PBEsol predicts that a neutral nitrogen vacancy (V(N)) in AlZr2N MAX phase (32-atom host supercell, chemical potentials taken from the elemental phases) has an E_f of 4.9 eV.
PBE predicts that the (110) surface of K2BrI [P4/mmm] (5.9 Å film) has a mean nearest-neighbor separation of 3.434 angstrom, a slab thickness between the outermost nuclei of 3.327 angstrom and a shortest interatomic distance of 3.354 angstrom.